Calculated properties

Formula, Theory, Remark, Result
C diffusion along the bcc Nb Σ5[001](210) STGB, RPBE, the same calculation in r2SCAN missed its lab check, migration barrier of the interstitial C (along [001]) 1.38 eV; migration barrier of the interstitial C (along [1-20]) 1.93 eV
diffusion of C along the Σ3 (112) symmetric tilt grain boundary with a [1-10] tilt axis in bcc W, DFT-PBEsol, the same calculation in r2SCAN missed its lab check, migration barrier of the interstitial C (along [1-10]) 2.48 eV; migration barrier of the interstitial C (along [11-1]) 2.71 eV